Simulation summary

In₂SbCl [P6̄m2, hexagonal] by rev-vdW-DF2 => formation energy per atom -0.3 eV/atom
TaNb₂C₃ [P3̄m1, trigonal] by PET-OMAD-S (machine-learned potential) (remark: without LO-TO splitting) => highest-frequency Γ mode without LO–TO splitting 666 cm-1
CdS [P63/mmc], +3% biaxial strain in the (11-20) plane, other dimensions held by HSE06@PBE => theoretical band gap Eg 1.0 eV; vs observed: unstrained CdS (phase not stated): band gap 2.3 eV (Pt-loaded photocatalyst)
CdZnSeTe [R3m, rhombohedral], (101̄0) in-plane biaxial strain of -3.6%, no out-of-plane cell relaxation by GGA-PBE => strain energy 27.86 meV/atom, mean in-plane stress (negative in compression) -4.426 GPa
MoSnTe₄ [P3m1, trigonal] by rev-vdW-DF2 => K0 27 GPa
ordered Sn₁.₅Si₀.₅C₃ [R3m, rhombohedral] by rSCAN => electronic DOS in a window of about ±0.2 eV centered on the Fermi energy 0.173 states/eV per atom
B-phase vanadium dioxide, (100) in-plane biaxial strain of +2%, no out-of-plane cell relaxation by HSE => magnetic moment 0.3 Bohr magnetons per atom
Pb₂TiHfO₆ [P4/mmm, tetragonal] by r²SCAN => theoretical band gap Eg 2.0 eV
SnGe₂SiO₈ [Pmmm, orthorhombic], +1% axial strain in the [010] direction by rigid-ion Morse (force field) => mean atomic volume 10 A^3/atom
In3GaSe2S2 [R3m] by PET-OMat-S+D3(BJ) (machine-learned potential) => mean atomic volume 26 A^3/atom
ordered Sr₀.₂₅Ca₀.₇₅F₂ [Pm3̄m, cubic], uniaxially strained by +3% along [111], zero transverse strain by MACE-MPA-0 (machine-learned potential) => strain energy 4.149 meV/atom, uniaxial tensile stress (negative in compression) 2.877 GPa
Mg₃Ag₄In [R3̄m, rhombohedral], biaxially strained by +0.5% in the (0001) plane by r²SCAN => theoretical band gap Eg 0.0 eV